Calculated properties

Ca2ZrSi4O12 in P21/m, at a temperature of 300 K
functional: r2SCAN meta-GGA
median MFP of heat-carrying phonons: 8.5 nm
thermal-conductivity-weighted median phonon group velocity: 2.9 km/s
median lifetime of the phonons responsible for heat conduction: 2.9 ps